Simulation summary

tetragonal WCaO4, Ru-on-Ca substitution, dopant: Ru, 10%
functional: PBEsol
total spin moment per cell: 4 μ_B
largest on-site spin moment: 3.000 μ_B

monoclinic Nb2BaO6 (space group C2/m), neutral Cu interstitial defect, calculated in a cell of 27 atoms
functional: r²SCAN
total spin moment per cell: 1 μ_B
largest on-site spin moment: 0.263 μ_B

SrLuCuSe3 (space group Cmcm), Zr substituting for Lu, 1 in 6
functional: vdW-DF2
total spin moment per cell: 0.999 μ_B
largest on-site spin moment: 0.521 μ_B

monoclinic ZrHfSe3Te (space group Pm), neutral Te-site vacancy (next to 2 Hf and 1 Zr), calculated in a cell of 24 atoms
functional: LDA
remark: doubtful: the moment doesn't fit the electron count, so bands are partly filled on this k-mesh
total spin moment per cell: 0.559 μ_B
largest on-site spin moment: 0.082 μ_B

τ-AlMn (space group P4/mmm), Sb-on-Mn substitution, site fraction 1/16
functional: r²SCAN
remark: doubtful
total spin moment per cell: 41.67 μ_B

monoclinic Cu2YO4 (space group C2/c), P-on-O substitution, site fraction 1/16
functional: r²SCAN
total spin moment per cell: 4.998 μ_B
largest on-site spin moment: 0.617 μ_B

SrMnF6 (space group R-3m), O substituting for F, 1 in 24
functional: SOGGA
total spin moment per cell: 11.01 μ_B
largest on-site spin moment: 2.689 μ_B

tetragonal Cu2Sr5O8 (space group I4/mmm), neutral O-site vacancy, calculated in a cell of 45 atoms
functional: AM05
remark: doubtful
total spin moment per cell: 0.290 μ_B
largest on-site spin moment: 0.347 μ_B

trigonal Zn2HgMgTe4 (space group P3m1), neutral Mg-site vacancy, calculated in a cell of 32 atoms
functional: LDA
remark: doubtful
total spin moment per cell: 0.261 μ_B
largest on-site spin moment: 0.058 μ_B

orthorhombic Al2CaS2Se2 (space group Cccm), neutral Ca-site vacancy, calculated in a cell of 56 atoms
functional: r²SCAN
remark: doubtful
total spin moment per cell: 0.498 μ_B
largest on-site spin moment: 0.039 μ_B

rhombohedral PtFe3N (space group R-3m), C-on-N substitution, site fraction 1/7
functional: HISS
total spin moment per cell: 65.58 μ_B
largest on-site spin moment: 3.207 μ_B

rhombohedral TaBiCa2O6 (space group R-3), Sn-on-Bi substitution, site fraction 1/4
functional: PBEsol
remark: doubtful
total spin moment per cell: 0.407 μ_B
largest on-site spin moment: 0.091 μ_B

hexagonal CuCoRu2 (space group P-6m2), neutral Co on the Cu site, calculated in a cell of 36 atoms
functional: PBEsol
remark: doubtful
total spin moment per cell: 8.778 μ_B

cubic Ca3SbBr3 (space group Pm-3m), neutral Ca-site vacancy, calculated in a cell of 28 atoms
functional: PBEsol+D3(BJ)-ATM
remark: doubtful: the moment doesn't fit the electron count, so bands are partly filled on this k-mesh
total spin moment per cell: 0.744 μ_B
largest on-site spin moment: 0.165 μ_B

UNi4Sn (space group F-43m), neutral Ni vacancy, 24-atom cell
functional: PBEsol
remark: doubtful
total spin moment per cell: 2.472 μ_B

r-BN, neutral H interstitial defect, calculated in a cell of 50 atoms
functional: r²SCAN+rVV10
total spin moment per cell: 1 μ_B
largest on-site spin moment: 0.049 μ_B

AlCl3, Pb-on-Al substitution in a sheet, site fraction 1/8
functional: LDA
remark: doubtful: the moment doesn't fit the electron count, so bands are partly filled on this k-mesh
total spin moment per cell: 0.691 μ_B
largest on-site spin moment: 0.135 μ_B

L12 SnPd3 (space group Pm-3m), Mo-on-Pd substitution, site fraction 1/24
functional: LDA
remark: doubtful
total spin moment per cell: 2.09 μ_B
largest on-site spin moment: 1.103 μ_B

hexagonal CuKTe (space group P63/mmc), Zn-on-Cu substitution, site fraction 1/8
functional: r²SCAN
remark: doubtful: the moment doesn't fit the electron count, so bands are partly filled on this k-mesh
total spin moment per cell: 0.776 μ_B
largest on-site spin moment: 0.128 μ_B

δ′-SrSiO3, In-on-Si substitution (site 1 of 2), site fraction 1/8
functional: r²SCAN+D4
total spin moment per cell: 1 μ_B
largest on-site spin moment: 0.704 μ_B

2H-VSe2, neutral O interstitial defect, calculated in a cell of 24 atoms
functional: r²SCAN+D3(BJ)
remark: doubtful: the moment doesn't fit the electron count, so bands are partly filled on this k-mesh
total spin moment per cell: 9.77 μ_B
largest on-site spin moment: 1.260 μ_B

scheelite-type MoSrO4 (space group I41/a), Co-on-Mo substitution, dopant: Co, 12.5%
functional: r²SCAN+rVV10
remark: doubtful: the run may have ended in a false, metastable or unconverged electronic or spin state
total spin moment per cell: 3 μ_B
largest on-site spin moment: 1.757 μ_B

monoclinic AgNCO (space group P21/m), neutral C on the N site, calculated in a cell of 32 atoms
functional: r²SCAN+D4
total spin moment per cell: 1 μ_B
largest on-site spin moment: 0.190 μ_B

V2TiSe6, neutral Se-site vacancy (next to 2 Ti and 1 V) in a sheet, calculated in a cell of 27 atoms
functional: HISS
total spin moment per cell: 8.492 μ_B
largest on-site spin moment: 1.822 μ_B

rhombohedral FeRuCrGe (space group R3m), neutral Ru-site vacancy, calculated in a cell of 32 atoms
functional: TM
remark: doubtful: the moment doesn't fit the electron count, so bands are partly filled on this k-mesh
total spin moment per cell: 0.605 μ_B
largest on-site spin moment: 1.998 μ_B

hexagonal GaInO3, Ni-on-Ga substitution, site fraction 1/8
functional: r²SCAN+rVV10
total spin moment per cell: 1 μ_B
largest on-site spin moment: 0.794 μ_B

cubic Al6Ca4O13 (space group I-43m), P-on-O substitution (3-fold site), site fraction 1/26
functional: r²SCAN
total spin moment per cell: 1 μ_B
largest on-site spin moment: 0.456 μ_B

orthorhombic Ga2InN3 (space group Pmn21), Cd-on-In substitution, site fraction 1/4
functional: LDA
remark: doubtful
total spin moment per cell: 0.000 μ_B
largest on-site spin moment: 0.000 μ_B

hexagonal MnBaCO3F2 (space group P63/m), Sr-on-Ba substitution, site fraction 1/6
functional: r²SCAN
total spin moment per cell: 30 μ_B
largest on-site spin moment: 4.305 μ_B

Li2ZnSnS4 (space group Pc), Au substituting for Zn, 25% Au
functional: r²SCAN+rVV10
total spin moment per cell: 1 μ_B
largest on-site spin moment: 0.278 μ_B

rhombohedral Pb2HgSr4 (space group R-3m), Sc-on-Sr substitution (7-fold site), site fraction 1/16
functional: PBEsol
remark: doubtful: the moment doesn't fit the electron count, so bands are partly filled on this k-mesh
total spin moment per cell: 0.554 μ_B
largest on-site spin moment: 0.084 μ_B

SrMgSi (space group Pnma), Sc substituting for Sr, 1 in 16
functional: PBEsol
remark: doubtful
total spin moment per cell: 0.195 μ_B
largest on-site spin moment: 0.033 μ_B